Simulation summary

With r2SCAN+rVV10, we obtain for the reaction N-H* + Mo(cht)(CO)3 → N-Mo(CO)3(cht·H)* (Mo(cht)(CO)3 = tricarbonyl(cycloheptatriene)molybdenum) on NH$_2$/NH-terminated amorphous Si$_3$N$_4$ (4.3 NH$_2$/nm², 4.3 NH/nm²) (1.16 nm² cell) (remark: one patch of a glass that a learned potential made; the slab has a lower form) a Bader charge of the reacting N atom at the transition state of -1.71 e, a Bader charge of the reacting H atom at the transition state of 0.28 e, a Bader charge of the reacting Mo atom at the transition state of 1.56 e and a Bader charge of the reacting C atom at the transition state of -0.23 e.